Computed values

Crystal	Symmetry	System	Functional	Ionization energy [eV]
SrCa$_{2}$Ti$_{2}$O$_{7}$	Cmc2$_{1}$	(100)-oriented surface	r2SCAN meta-GGA	4.66
LaCu3Se3	Pnma	(010) surface	r2SCAN+rVV10	5.21
Tl2Ti5O11	P21/m	(100) surface	r2SCAN+U+rVV10	6.25
rutile HfO2	P42/mnm	(110) surface	r2SCAN meta-GGA	7.48